DFT results

Compound	Symmetry	Case	Theory	Remark	net spin moment [μB per atom]
O	P41212	at a pressure of 4 GPa	SCAN+rVV10	-	1.00
Mn3Cr5Fe3Si5	R3m	-3% biaxial strain in the (0001) plane	DFT-PBEsol	doubtful	0.05
Nb2RuIrO8	Imm2	+1% biaxial strain parallel to (001)	TPSS	-	0.08
Ti5Co4Al	P4/mmm	-1% biaxial strain parallel to (110)	DFT-PBEsol	doubtful	0.22
Mo2Ta2S5Te3	P3m1	-	DFT-PBEsol	doubtful	0.00
Pb2Cr3As2O2	I-4m2	-	TM	doubtful	0.38
Ba2MnMoO6	Fm-3m	at a pressure of 10 GPa	r2SCAN-L	-	0.43
W2VSnTe8	P3m1	-	DFT (LDA)	-	0.04